First-principles data

Hg5SSe2Te2 (R3m) by Stillinger-Weber (force field) → C44 15.52 GPa, Poisson's ratio (Voigt–Reuss–Hill average) 0.349, longitudinal sound velocity v_l (polycrystalline) 2.947 km/s, speed of sound (shear waves, polycrystal) 1.420 km/s, Θ_D (elastic) 153.7 K
NaAgCl2 (P3m1) by PET-OMat-S (machine-learned potential) → C44 7.52 GPa